First-principles data

r²SCAN+rVV10 run on C18H15Cl6NO5 (space group P1) finished: electron density-of-states effective mass = 6.9 mₑ, conduction-band effective DOS at 300 K = 4.5e+20 cm⁻³, energy separation to the next conduction band = 0.14 eV, hole effective mass mp* = 27 mₑ, hole DOS effective mass = 16 mₑ, effective density of states in the valence band at 300 K = 1.6e+21 cm⁻³
r²SCAN+rVV10 run on SrYCuTe3 (space group P2_1/m) finished: electron density-of-states effective mass = 0.81 mₑ, conduction-band effective DOS at 300 K = 1.8e+19 cm⁻³, energy separation to the next conduction band = 0.47 eV, hole effective mass mp* = 0.74 mₑ, hole DOS effective mass = 1.9 mₑ, effective density of states in the valence band at 300 K = 6.6e+19 cm⁻³
r2SCAN run on Rb3TeO4F (space group P-43m) finished: electron density-of-states effective mass = 0.73 mₑ, conduction-band effective DOS at 300 K = 1.6e+19 cm⁻³, energy separation to the next conduction band = 3.38 eV, hole effective mass mp* = 5.8 mₑ, hole DOS effective mass = 26 mₑ, effective density of states in the valence band at 300 K = 3.3e+21 cm⁻³
r²SCAN+rVV10 run on RbCd2Cl5 (space group Cmcm) finished: electron density-of-states effective mass = 0.46 mₑ, conduction-band effective DOS at 300 K = 7.9e+18 cm⁻³, energy separation to the next conduction band = 0.55 eV, hole effective mass mp* = 1.4 mₑ, hole DOS effective mass = 4.1 mₑ, effective density of states in the valence band at 300 K = 2.1e+20 cm⁻³
r²SCAN+U+rVV10 run on C6H10CoO6 (space group C2/c) finished: electron density-of-states effective mass = 15 mₑ, conduction-band effective DOS at 300 K = 1.4e+21 cm⁻³, energy distance to the next-lowest conduction band with the same spin orientation = 0.00 eV, hole effective mass mp* = 20 mₑ, hole DOS effective mass = 17 mₑ, effective density of states in the valence band at 300 K = 1.7e+21 cm⁻³
r2SCAN run on Th2PuO6 (space group P-3m1) finished: electron density-of-states effective mass = 20 mₑ, conduction-band effective DOS at 300 K = 2.2e+21 cm⁻³, energy distance to the next-lowest conduction band with the same spin orientation = 0.00 eV, hole effective mass mp* = 23 mₑ, hole DOS effective mass = 12 mₑ, effective density of states in the valence band at 300 K = 1.1e+21 cm⁻³
r²SCAN+rVV10 run on K2TlTaTe4 (space group I-4) finished: electron density-of-states effective mass = 1.3 mₑ, conduction-band effective DOS at 300 K = 3.8e+19 cm⁻³, energy separation to the next conduction band = 0.63 eV, hole effective mass mp* = 3.3 mₑ, hole DOS effective mass = 6.3 mₑ, effective density of states in the valence band at 300 K = 4e+20 cm⁻³
r²SCAN+rVV10 run on Rb2MgNpS4 (space group P2/m) finished: electron density-of-states effective mass = 9.4 mₑ, conduction-band effective DOS at 300 K = 7.2e+20 cm⁻³, energy distance to the next-lowest conduction band with the same spin orientation = 0.03 eV, hole effective mass mp* = 2.9 mₑ, hole DOS effective mass = 3.6 mₑ, effective density of states in the valence band at 300 K = 1.7e+20 cm⁻³
r2SCAN run on Rb3Ca2PbF9 (space group P-3m1) finished: electron density-of-states effective mass = 1.6 mₑ, conduction-band effective DOS at 300 K = 4.9e+19 cm⁻³, energy separation to the next conduction band = 0.36 eV, hole effective mass mp* = 19 mₑ, hole DOS effective mass = 17 mₑ, effective density of states in the valence band at 300 K = 1.7e+21 cm⁻³
r²SCAN+rVV10 run on C20H22N2O (space group P1) finished: electron density-of-states effective mass = 8.4 mₑ, conduction-band effective DOS at 300 K = 6.2e+20 cm⁻³, energy separation to the next conduction band = 0.03 eV, hole effective mass mp* = 5.7 mₑ, hole DOS effective mass = 5.1 mₑ, effective density of states in the valence band at 300 K = 2.9e+20 cm⁻³
r2SCAN run on NaSeH (space group R3m) finished: electron density-of-states effective mass = 0.29 mₑ, conduction-band effective DOS at 300 K = 3.9e+18 cm⁻³, energy separation to the next conduction band = 3.41 eV, hole effective mass mp* = 1.1 mₑ, hole DOS effective mass = 5.3 mₑ, effective density of states in the valence band at 300 K = 3.1e+20 cm⁻³
r²SCAN+rVV10 run on BiSbTe3 (space group P2_1/m) finished: electron density-of-states effective mass = 0.36 mₑ, conduction-band effective DOS at 300 K = 5.4e+18 cm⁻³, energy separation to the next conduction band = 0.40 eV, hole effective mass mp* = 0.59 mₑ, hole DOS effective mass = 1.9 mₑ, effective density of states in the valence band at 300 K = 6.4e+19 cm⁻³ [expt.: BiSbTe3 (R-3m): hole mass = 0.14 m_e (single crystal, cyclotron mass, field normal to sample surface, p-type metallic sample, Shubnikov-de Haas oscillations)]
r²SCAN+rVV10 run on CsNaZrS3 (space group Cmcm) finished: electron density-of-states effective mass = 1.1 mₑ, conduction-band effective DOS at 300 K = 2.7e+19 cm⁻³, energy separation to the next conduction band = 1.07 eV, hole effective mass mp* = 1.3 mₑ, hole DOS effective mass = 2.8 mₑ, effective density of states in the valence band at 300 K = 1.2e+20 cm⁻³
r²SCAN+U run on Mg2VWO6 (space group P21/c) finished: electron density-of-states effective mass = 3.4 mₑ, conduction-band effective DOS at 300 K = 1.5e+20 cm⁻³, energy distance to the next-lowest conduction band with the same spin orientation = 0.31 eV, hole effective mass mp* = 3.3 mₑ, hole DOS effective mass = 7.1 mₑ, effective density of states in the valence band at 300 K = 4.7e+20 cm⁻³
r²SCAN+rVV10 run on CsLi2P (space group Pmmn) finished: electron density-of-states effective mass = 0.34 mₑ, conduction-band effective DOS at 300 K = 4.9e+18 cm⁻³, energy separation to the next conduction band = 0.28 eV, hole effective mass mp* = 0.70 mₑ, hole DOS effective mass = 1.7 mₑ, effective density of states in the valence band at 300 K = 5.6e+19 cm⁻³
r²SCAN+rVV10 run on RbCuUTe3 (space group Cmcm) finished: electron density-of-states effective mass = 3.9 mₑ, conduction-band effective DOS at 300 K = 1.9e+20 cm⁻³, energy distance to the next-lowest conduction band with the same spin orientation = 0.12 eV, hole effective mass mp* = 3.0 mₑ, hole DOS effective mass = 6.3 mₑ, effective density of states in the valence band at 300 K = 3.9e+20 cm⁻³
r2SCAN run on AcScO2S (space group P4mm) finished: electron density-of-states effective mass = 1.8 mₑ, conduction-band effective DOS at 300 K = 6.2e+19 cm⁻³, energy separation to the next conduction band = 0.62 eV, hole effective mass mp* = 1.2 mₑ, hole DOS effective mass = 2.2 mₑ, effective density of states in the valence band at 300 K = 7.9e+19 cm⁻³
r2SCAN run on KGd2AgS4 (space group Cmcm) finished: electron density-of-states effective mass = 2.1 mₑ, conduction-band effective DOS at 300 K = 7.7e+19 cm⁻³, energy distance to the next-lowest conduction band with the same spin orientation = 0.00 eV, hole effective mass mp* = 0.93 mₑ, hole DOS effective mass = 1.4 mₑ, effective density of states in the valence band at 300 K = 4.3e+19 cm⁻³
r2SCAN run on BiRhSe (space group P2_13) finished: electron density-of-states effective mass = 2.2 mₑ, conduction-band effective DOS at 300 K = 8.1e+19 cm⁻³, energy separation to the next conduction band = 0.00 eV, hole effective mass mp* = 0.38 mₑ, hole DOS effective mass = 2.0 mₑ, effective density of states in the valence band at 300 K = 6.9e+19 cm⁻³
r2SCAN run on FrBiO3 (space group R-3) finished: electron density-of-states effective mass = 0.46 mₑ, conduction-band effective DOS at 300 K = 7.9e+18 cm⁻³, energy separation to the next conduction band = 2.11 eV, hole effective mass mp* = 12 mₑ, hole DOS effective mass = 24 mₑ, effective density of states in the valence band at 300 K = 3e+21 cm⁻³
r2SCAN run on BaSrYBiO6 (space group P222) finished: electron density-of-states effective mass = 0.59 mₑ, conduction-band effective DOS at 300 K = 1.1e+19 cm⁻³, energy separation to the next conduction band = 0.06 eV, hole effective mass mp* = 3.3 mₑ, hole DOS effective mass = 3.6 mₑ, effective density of states in the valence band at 300 K = 1.7e+20 cm⁻³
r²SCAN+rVV10 run on C6H5F (space group P4_32_12) finished: electron density-of-states effective mass = 8.5 mₑ, conduction-band effective DOS at 300 K = 6.3e+20 cm⁻³, energy separation to the next conduction band = 0.00 eV, hole effective mass mp* = 4.9 mₑ, hole DOS effective mass = 9.9 mₑ, effective density of states in the valence band at 300 K = 7.8e+20 cm⁻³
r²SCAN+rVV10 run on C12H8N4NiO2 (space group P21/c) finished: electron density-of-states effective mass = 5.5 mₑ, conduction-band effective DOS at 300 K = 3.2e+20 cm⁻³, energy distance to the next-lowest conduction band with the same spin orientation = 0.00 eV, hole effective mass mp* = 5.9 mₑ, hole DOS effective mass = 6.7 mₑ, effective density of states in the valence band at 300 K = 4.3e+20 cm⁻³
r2SCAN run on MgGa2O4 (space group Cm) finished: electron density-of-states effective mass = 0.29 mₑ, conduction-band effective DOS at 300 K = 4e+18 cm⁻³, energy separation to the next conduction band = 1.12 eV, hole effective mass mp* = 5.8 mₑ, hole DOS effective mass = 12 mₑ, effective density of states in the valence band at 300 K = 1e+21 cm⁻³
r²SCAN+rVV10 run on Na2YGaCl6 (space group R3) finished: electron density-of-states effective mass = 8.1 mₑ, conduction-band effective DOS at 300 K = 5.8e+20 cm⁻³, energy separation to the next conduction band = 0.04 eV, hole effective mass mp* = 3.7 mₑ, hole DOS effective mass = 3.7 mₑ, effective density of states in the valence band at 300 K = 1.8e+20 cm⁻³
r2SCAN run on Li2NbVS4 (space group P-6m2) finished: electron density-of-states effective mass = 3.3 mₑ, conduction-band effective DOS at 300 K = 1.5e+20 cm⁻³, energy distance to the next-lowest conduction band with the same spin orientation = 0.44 eV, hole effective mass mp* = 1.3 mₑ, hole DOS effective mass = 1.2 mₑ, effective density of states in the valence band at 300 K = 3.5e+19 cm⁻³
r2SCAN run on RbK2IF8 (space group I-4m2) finished: electron density-of-states effective mass = 3.2 mₑ, conduction-band effective DOS at 300 K = 1.5e+20 cm⁻³, energy separation to the next conduction band = 0.10 eV, hole effective mass mp* = 11 mₑ, hole DOS effective mass = 14 mₑ, effective density of states in the valence band at 300 K = 1.3e+21 cm⁻³
r²SCAN+U run on LaCeMo2O8 (space group I-4) finished: electron density-of-states effective mass = 2.6 mₑ, conduction-band effective DOS at 300 K = 1e+20 cm⁻³, energy distance to the next-lowest conduction band with the same spin orientation = 0.01 eV, spin splitting between the conduction band edges = 0.48 eV, hole effective mass mp* = 31 mₑ, hole DOS effective mass = 12 mₑ
r²SCAN+U run on Ba2CrF6 (space group P2_1/c) finished: electron density-of-states effective mass = 24 mₑ, conduction-band effective DOS at 300 K = 2.9e+21 cm⁻³, energy distance to the next-lowest conduction band with the same spin orientation = 0.00 eV, hole DOS effective mass = 31 mₑ, effective density of states in the valence band at 300 K = 4.3e+21 cm⁻³, VB1–VB2 splitting in the spin channel of the VBM = 0.00 eV
r²SCAN+rVV10 run on CaPb4Te5 (space group I4/mmm) finished: electron density-of-states effective mass = 0.86 mₑ, conduction-band effective DOS at 300 K = 2e+19 cm⁻³, energy separation to the next conduction band = 0.03 eV, hole effective mass mp* = 0.22 mₑ, hole DOS effective mass = 0.87 mₑ, effective density of states in the valence band at 300 K = 2e+19 cm⁻³
r²SCAN+rVV10 run on C4H4O4Br2 (space group C2/c) finished: electron density-of-states effective mass = 4.1 mₑ, conduction-band effective DOS at 300 K = 2.1e+20 cm⁻³, energy separation to the next conduction band = 0.19 eV, hole effective mass mp* = 4.2 mₑ, hole DOS effective mass = 4.7 mₑ, effective density of states in the valence band at 300 K = 2.6e+20 cm⁻³
r2SCAN run on Cs3NaHg2H8 (space group P-3m1) finished: electron density-of-states effective mass = 0.73 mₑ, conduction-band effective DOS at 300 K = 1.6e+19 cm⁻³, energy separation to the next conduction band = 0.84 eV, hole effective mass mp* = 2.9 mₑ, hole DOS effective mass = 8.2 mₑ, effective density of states in the valence band at 300 K = 5.8e+20 cm⁻³